Calculated properties

When a-La0.8Si0.2O0.94N0.44 is calculated with r²SCAN (remark: a learned potential made the glass), the static dielectric constant is 25.198.
When a-Al2O3–Y2O3 (58 mol% Al2O3, 42 mol% Y2O3) is calculated with r²SCAN (remark: a learned potential made the glass), the static dielectric constant is 13.394.